At the r2SCAN meta-GGA level, an O atom (bonded to 3 In; 3.07 Å from the defect) at interstitial H (charge -1; as H on metal; nearest metals Ga at 1.5 Å, In at 3.0 Å, Ga at 3.2 Å, Ga at 3.4 Å and Ga at 3.5 Å) in underdense amorphous InGaZnO4 of density 4.75 g/cm³ (remark: such values missed their lab check; a learned potential made the glass; usually not the lowest form at this charge) shows a ¹⁷O quadrupole coupling constant (C_Q) of 5.08 MHz and an electric-field-gradient (EFG) asymmetry η of 0.42.

According to HSE06 on r2SCAN geometries, an O atom (bonded to 4 Zn; 3.82 Å from the defect) at interstitial H (charge +1; as a hydroxyl; nearest metals Zn at 2.2 Å, Zn at 2.3 Å, In at 2.4 Å, Zn at 2.8 Å and In at 2.9 Å) in amorphous InZnO_x (In/Zn = 1/1) (remark: such values missed their lab check; a learned potential made the glass) has a ¹⁷O quadrupole coupling constant (C_Q) of 2.79 MHz.

According to r2SCAN with semicore states, an O atom (bonded to 3 In at 2.03 to 2.18 Å) in non-crystalline In–Ga–Zn oxide with [In]:[Ga]:[Zn] = 10:1:1 (defect-free, quenched sample 3) (remark: such values missed their lab check; a learned potential made the glass) has a ¹⁷O quadrupole coupling constant (C_Q) of 4.10 MHz.

According to LAK on r2SCAN geometries, an O atom (bonded to 1 In and 3 Zn at 2.01 to 2.20 Å) in non-crystalline In–Ga–Zn oxide with [In]:[Ga]:[Zn] = 5:1:3 (defect-free, quenched sample 3) (remark: such values missed their lab check; a learned potential made the glass) has a ¹⁷O quadrupole coupling constant (C_Q) of 1.97 MHz.

According to r2SCAN meta-GGA, an O atom (bonded to 1 Ga and 3 Zn; 2.70 Å from the defect) at an O vacancy (charge 0; the missing O was bonded to 1 In and 2 Ga; nearest metals Ga at 1.6 Å, Ga at 1.6 Å, In at 2.7 Å, Ga at 3.2 Å and Zn at 3.3 Å) in non-crystalline In–Ga–Zn oxide with [In]:[Ga]:[Zn] = 2:1:2 (remark: such values missed their lab check; a learned potential made the glass; the sign means little, as η is near 1) has a ¹⁷O quadrupole coupling constant (C_Q) of -1.73 MHz and an electric-field-gradient (EFG) asymmetry η of 0.96.

At the r2SCAN meta-GGA level, an O atom (bonded to 1 In and 3 Zn; 3.16 Å from the defect) at an O vacancy holding one H (charge -1; as H on metal; the missing O was bonded to 1 In and 3 Zn; nearest metals Zn at 1.5 Å, Zn at 1.7 Å, Zn at 1.8 Å, Zn at 2.6 Å and Zn at 2.9 Å) in amorphous In-Zn oxide (In:Zn = 1:3) (remark: such values missed their lab check; a learned potential made the glass; metals trap two of the electrons, and in HSE06 such forms are almost never as stable as charge +1) shows a ¹⁷O quadrupole coupling constant (C_Q) of -0.96 MHz and an electric-field-gradient (EFG) asymmetry η of 0.26.

At the r2SCAN meta-GGA level, an O atom (bonded to 3 In and 1 Zn; 3.46 Å from the defect) at interstitial H (charge -1; as H on metal; nearest metals Ga at 1.8 Å, In at 1.8 Å, Zn at 2.9 Å, In at 3.0 Å and In at 3.3 Å) in non-crystalline In–Ga–Zn oxide with [In]:[Ga]:[Zn] = 3:1:2 (remark: such values missed their lab check; a learned potential made the glass; usually not the lowest form at this charge) shows a ¹⁷O quadrupole coupling constant (C_Q) of 3.36 MHz and an electric-field-gradient (EFG) asymmetry η of 0.70.

According to r2SCAN meta-GGA, an O atom (bonded to 2 In, 1 Ga and 1 Zn; 3.80 Å from the defect) at interstitial H (charge -1; as a hydroxyl; nearest metals Zn at 2.6 Å, In at 2.7 Å, In at 2.8 Å, In at 3.0 Å and Ga at 3.2 Å) in amorphous In-Ga-Zn oxide (In:Ga:Zn = 2:2:1) (remark: such values missed their lab check; a learned potential made the glass; metals trap two of the electrons, and in HSE06 such forms are almost never as stable as charge +1; includes a lasting rearrangement of the glass) has a ¹⁷O quadrupole coupling constant (C_Q) of 2.42 MHz and an electric-field-gradient (EFG) asymmetry η of 0.60.

At the LAK on r2SCAN geometries level, an O atom (bonded to 2 In and 2 Zn at 2.05 to 2.23 Å) in non-crystalline In–Ga–Zn oxide with [In]:[Ga]:[Zn] = 2:1:1 (defect-free, quenched sample 1) (remark: such values missed their lab check; a learned potential made the glass) shows a ¹⁷O quadrupole coupling constant (C_Q) of -2.16 MHz.

According to HSE06 on r2SCAN geometries, an O atom (bonded to 2 Ga and 1 Zn; to 1 In, 1 Ga and 1 Zn without the defect; 3.33 Å from the defect) at an O vacancy (charge +2; the missing O was bonded to 2 In, 1 Ga and 1 Zn; nearest metals Zn at 1.8 Å, Ga at 2.5 Å, In at 2.6 Å, In at 2.7 Å and Zn at 3.5 Å) in non-crystalline In–Ga–Zn oxide with [In]:[Ga]:[Zn] = 4:2:3 (remark: such values missed their lab check; a learned potential made the glass; the structure isn't a minimum in HSE06) has a ¹⁷O quadrupole coupling constant (C_Q) of 4.75 MHz.

According to LAK on r2SCAN geometries, an O atom (bonded to 2 In and 2 Zn at 1.97 to 2.30 Å) in amorphous InZnO_x (In/Zn = 2/1) (defect-free, quenched sample 2) (remark: such values missed their lab check; a learned potential made the glass) has a ¹⁷O quadrupole coupling constant (C_Q) of 2.25 MHz.

According to HSE06 on r2SCAN geometries, an O atom (bonded to 1 In and 3 Zn; 2.47 Å from the defect) at interstitial H (charge +1; as a hydroxyl; nearest metals Zn at 2.4 Å, Zn at 2.5 Å, Zn at 2.5 Å, Zn at 2.6 Å and Zn at 2.7 Å) in amorphous InZnO_x (In/Zn = 1/5) (remark: such values missed their lab check; a learned potential made the glass; includes a lasting rearrangement of the glass) has a ¹⁷O quadrupole coupling constant (C_Q) of 1.42 MHz.

According to HSE06 on r2SCAN geometries, an O atom (bonded to 2 Ga and 1 Zn; 2.77 Å from the defect) at interstitial H (charge -1; as H on metal; nearest metals Zn at 1.7 Å, In at 1.9 Å, Zn at 2.7 Å, Ga at 2.9 Å and Zn at 3.4 Å) in non-crystalline In–Ga–Zn oxide with [In]:[Ga]:[Zn] = 1:1:2 (remark: such values missed their lab check; a learned potential made the glass; usually not the lowest form at this charge; includes a lasting rearrangement of the glass) has a ¹⁷O quadrupole coupling constant (C_Q) of 5.95 MHz.

According to r2SCAN meta-GGA, an O atom (bonded to 3 In and 1 Ga; 3.03 Å from the defect) at interstitial H (charge -1; as H on metal; nearest metals In at 1.8 Å, Zn at 1.9 Å, Ga at 2.7 Å, In at 2.9 Å and In at 3.3 Å) in amorphous In-Ga-Zn oxide (In:Ga:Zn = 3:1:1) (remark: such values missed their lab check; a learned potential made the glass; usually not the lowest form at this charge; the sign means little, as η is near 1) has a ¹⁷O quadrupole coupling constant (C_Q) of -2.00 MHz and an electric-field-gradient (EFG) asymmetry η of 0.99.

At the LAK on r2SCAN geometries level, an O atom (bonded to 3 Ga; 2.33 Å from the defect) at an O vacancy (charge +2; the missing O was bonded to 3 Ga; nearest metals Ga at 2.4 Å, Ga at 2.5 Å, Ga at 2.6 Å, Ga at 3.5 Å and Ga at 3.5 Å) in Ga2O3 in the amorphous phase (remark: such values missed their lab check; a learned potential made the glass; includes a lasting rearrangement of the glass) shows a ¹⁷O quadrupole coupling constant (C_Q) of 3.47 MHz.

At the LAK on r2SCAN geometries level, an O atom (bonded to 2 Ga and 1 Zn; 2.85 Å from the defect) at interstitial H (charge -1; as a hydroxyl; nearest metals Ga at 2.6 Å, Zn at 2.7 Å, Ga at 3.1 Å, Ga at 3.2 Å and Ga at 3.3 Å) in amorphous GaZnO_x (Ga/Zn = 5/1) (remark: such values missed their lab check; a learned potential made the glass; metals trap two of the electrons, and in HSE06 such forms are almost never as stable as charge +1; includes a lasting rearrangement of the glass) shows a ¹⁷O quadrupole coupling constant (C_Q) of 6.24 MHz.

According to r2SCAN meta-GGA, an O atom (neighbours Zn at 1.94 Å (which has 4 O), In at 2.04 Å (5 O), In at 2.05 Å (5 O); 3.08 Å from the defect) at an O vacancy (charge 0; the missing O was bonded to 2 In and 1 Zn; nearest metals Zn at 1.7 Å, In at 1.9 Å, In at 2.1 Å, In at 3.3 Å and Zn at 3.5 Å) in non-crystalline In–Ga–Zn oxide with [In]:[Ga]:[Zn] = 2:1:3 (remark: such values missed their lab check; a learned potential made the glass; it may ionize in a larger cell) has a ¹⁷O quadrupole coupling constant (C_Q) of 5.34 MHz and an electric-field-gradient (EFG) asymmetry η of 0.42.